compound	method	result
Al3Sc(111)/HfO2(210) (polar orthorhombic hafnia type) interface	r2SCAN+rVV10 with HSE06 band edges	electron barrier 2.10 eV
ZrGa on diamond(001)	DFT-r2SCAN	interface energy 3.74 J/m²